Calculated properties

| formula | symmetry | system | functional | remark | result |
|---|---|---|---|---|---|
| aqueous cleavage of the Si-O bond of Si(CH2NH2)(OH)2-OSiH3 (a cluster model of a low-k film or a silane's monolayer) by acid hydrolysis with H3O⁺ | - | 3 further explicit waters, etchant at 1 mol/L, associative path | LC-ωPBE-D3(BJ)/SMD//B3LYP-D4 | this method missed its lab check; in ωB97M-V/SMD it lies below a neighboring minimum, so is no barrier from that side | ΔG(separated reactants → TS1) for Si-O formation with 2 H transfers at 25 °C 3.4 kJ mol⁻¹; ΔG(TS2, Si–O cleavage + H transfer) vs. separated reactants at 25 °C 6.5 kJ mol⁻¹ |
| gas-phase ion-pair formation e⁻ + 2-C4F6 → CF3CC⁻ + CF3⁺ + e⁻ | - | parent molecule: hexafluoro-2-butyne | r2SCAN-D4//ωB97X-D3(BJ) | not checked against measurements | minimum energy thermochemically required for the reaction at 0 K 10.28 eV |
| one Li adatom on unsupported monolayer 1H-MoS2 with both S sites of one vertical column occupied by O | - | where it lands, in a periodic sheet of 81 atoms | r2SCAN+rVV10 | the spin state depends on the k-mesh | E_HOMO − E_vac (atom side) -4.14 eV; E_LUMO − E_vac (atom side) -4.05 eV |
| vacant O site near the boundary between non-crystalline SiO2 and non-crystalline InGaZnO4 | - | 1.6 Å into the amorphous SiO2 from interface 1, total charge 0, reaction: the O vacancy + H2 → 2 H on its cations | HISS | one path at one site in one model; the bonds that change differ from those named; may include a change elsewhere in the stack; not checked against measurements | forward energy barrier 1.92 eV; E_a,rev 2.56 eV; reaction energy, ΔE -0.64 eV |
| amorphous InGaZn4O7 with an amorphous Al2O3 overlayer | - | mean line of the regular In atoms inside the amorphous InGaZn4O7 in a stack | PBEsol on HSE06 geometries | one small model of the interface | 1σ site-to-site variation in initial-state ΔBE(In 3d) 0.33 eV |
| gas-phase dissociative electron attachment e⁻ + GaMe3(OMe2) → GaMe2(OMe2)⁻ (as loosely held pieces) + CH3 | - | - | ωB97M-V//ωB97X-D3(BJ) | not checked against measurements | minimum energy thermochemically required for the reaction at 0 K 2.58 eV |
| fourth transition state in the aqueous cleavage of the Zr-O bond of Zr(OH)3-OZr(OH)3 (a cluster model of ZrO2) by H2PO4⁻ | - | 3 further explicit waters, etchant at 1 mol/L, a path on which the metal first binds the new group; at this point: Zr-O breaks | ωB97M-V/SMD//B3LYP-D4 | - | Zr(central)–O(leaving) Wiberg index 0.03; IAO charge on the central Zr atom 1.76 e; leaving O atom charge (IAO) -0.84 e |
| reaction Ni(cyclo[CCHCHCHCH])(NO)* → Ni(NO)* + cyclo[CCHCHCHCH]* on Ni/Si-terminated NiSi(111) | - | - | harmonic transition-state theory on optB88-vdW//rev-vdW-DF2 | the same calculation in rev-vdW-DF2 missed its lab check on barriers | log10(k_f/s⁻¹) at 200 °C 1.8; log10(k_f/s⁻¹) at 300 °C 4.0; log10(k_f/s⁻¹) at 400 °C 5.6; log10 of the reverse reaction rate per site in s⁻¹ at unit coverages and 300 °C 2.8 |
| gaseous SiMe3F | - | name: fluorotrimethylsilane | ωB97M-V//ωB97X-D3(BJ) | - | weight of C-centered 2p orbitals in the vertical-ionization hole orbital 66 %; weight of Si-centered 3p orbitals in the vertical-ionization hole orbital 12 %; weight of H-centered 1s orbitals in the vertical-ionization hole orbital 8 %; weight of F-centered 2p orbitals in the vertical-ionization hole orbital 7 %; root-mean-square radius of the orbital emptied on vertical ionisation 1.9 Å |
| thermal (plasma-free) ALD of Mo on Mo(110), MoO2Br2 + CH3CH2OH chemistry | - | doses: 10 Pa for 2 s then 100 Pa for 10 s, with 5 s purges | a mean-field microkinetic model on RPBE//rev-vdW-DF2 (worse than guessing on published processes) | this model missed its lab check; saturation is unsure, as dense layers rebuild the surface; no growth of Mo; that may be false, as this functional puts deposition too far uphill | net Mo GPC at 100 °C 0.00 atoms/nm²; net Mo GPC at 200 °C 0.00 atoms/nm²; net Mo GPC at 300 °C 0.00 atoms/nm²; net Mo GPC at 400 °C 0.00 atoms/nm² |
| low-density amorphous InGaZnO4 (5.24 g/cm³) | - | O atom (bonded to 2 Ga and 2 Zn; 3.34 Å from the defect) at an O vacancy (charge +2; the missing O was bonded to 2 Ga and 1 Zn; nearest metals Ga at 1.8 Å, Ga at 2.0 Å, Zn at 2.3 Å, Zn at 3.0 Å and Zn at 3.7 Å) | r2SCAN | not checked against measurements; a learned potential made the glass; includes a lasting rearrangement of the glass; without the cell's charged background, about 0.2 eV higher per unit of positive charge; with the core hole its sign may differ | O 1s XPS binding energy shift (initial-state approximation) referenced to the mean of all O sites in the defect-free film 0.12 eV; O 1s binding energy shift in the initial-state approximation, relative to the same atom without the defect -0.62 eV |
| AlSb (aluminium antimonide) | F-43m | (110) antiphase boundary, with 2×10²⁰ free holes per cm³ | LDA on r2SCAN geometries | not checked against measurements | planar fault energy 393 mJ/m² |
| baddeleyite (zirconium(IV) oxide) | - | H at an interstitial site (H_i), charge 0, spin 1/2, about C1 symmetry, nucleus: O with 4 Zr at 2.15 to 2.29 Å, 2.15 Å from the atom with the most spin | r2SCAN on HSE06 geometries | this charge is never the stable one | site spin magnetisation (Voronoi-cell integration) 0.069 electrons |
| bixbyite In2O3 | Ia-3 | V on In's site, C2-symmetric In site, charge +2, no free-carrier scattering, 1e20 defects/cm³ | r2SCAN + T-matrix and Boltzmann transport | this method missed its lab check on dopants that give free carriers; the defect's scattering is probably a little low | reduction in lattice thermal conductivity at 300 K 16 %; additional thermal resistivity at 300 K 14 m K/kW |
| a stack of MoS2, WS2 and WS2 (bottom to top) in AbA BaB AbA stacking | - | sites lettered from the bottom, anions in capitals, strained to a common lattice | HSE06-D3(BJ) on r2SCAN+rVV10 geometries | not checked against measurements | electrostatic potential difference (vacuum above minus vacuum below) 23.9 mV; P_2D (out of plane, positive upward) 0.212 pC/m |
| amorphous In-Ga-Zn oxide (In:Ga:Zn = 4:2:3) | - | In atom (bonded to 6 O; to 5 O without the defect; 3.41 Å from the defect) at an O vacancy (charge 0; the missing O was bonded to 1 In, 1 Ga and 1 Zn; nearest metals Ga at 1.5 Å, Zn at 1.6 Å, In at 2.1 Å, In at 3.2 Å and In at 3.4 Å) | HSE06 on r2SCAN geometries | such values missed their lab check, which had only other elements; a learned potential made the glass | ¹¹⁵In C_Q 246 MHz |